DFT results

| formula | space group | system | functional | remark | result |
|---|---|---|---|---|---|
| HfSiC2 | R3m | (11-20) surface, 4.9 Å film | GGA-PBEsol | - | electron affinity 3.69 eV |
| Sc4In3N7 | No. 12 | Cd_In (site 1 of 2), 1 of 6 replaced | r2SCAN+D3(BJ)-ATM | - | substitution energy 1.93 eV |
| sodium indate (NaInO2) | No. 166 | (10-10) surface plane, slab thickness = 3.8 Å | GGA-PBE | - | work function 5.08 eV |
| ordered Zn0.25Hg0.75S0.5Te0.5 | No. 156 | - | SevenNet-0 (machine-learned potential) | doubtful: the cell and its end members may not have kept one structure | energy of mixing from Zn2STe and Hg2STe in the P3m1 structure 1.818 meV/atom |